Calculated properties

With HSE06 hybrid DFT, we obtain for Y4AsSe3 [Pm-3m] a D(E) averaged from about 0.4 eV below to about 0.4 eV above E_F of 0.396 states/eV per atom. Calculations on Pt-site Ag (AgPt) in skutterudite BaPt4Ge12 (1 out of 8) with mBEEF yield a D(E) averaged from about 0.4 eV below to about 0.4 eV above E_F of 0.458 states/eV per atom.